Calculated properties

1. rhombohedral perovskite AlLaO3, aluminum vacancy paired with a strontium substitutional on lanthanum: HSE06 (remark: the host may rearrange around Sr_La–v_Al(+1); a lower state of Sr_La–v_Al(+1) may be missing; a level of Sr_La–v_Al may be missing; shallow levels aren't counted) q_max (most positive stable charge) 1 e
2. monoclinic HfO2 in P21/c, oxygen self-interstitial paired with an interstitial hydrogen atom: HSE06 (remark: shallow levels aren't counted) q_max (most positive stable charge) 3 e, q_min (most negative stable charge) -3 e
3. monoclinic Ga2O3, oxygen vacancy paired with a tin substitutional on gallium: HSE06 (remark: Sn_Ga–v_O(+3) is lower with its parts further apart; shallow levels aren't counted) q_max (most positive stable charge) 3 e
4. cubic BAs in F-43m, carbon substitutional on arsenic paired with a beryllium substitutional on boron: HSE06 (remark: shallow levels aren't counted) q_max (most positive stable charge) 0 e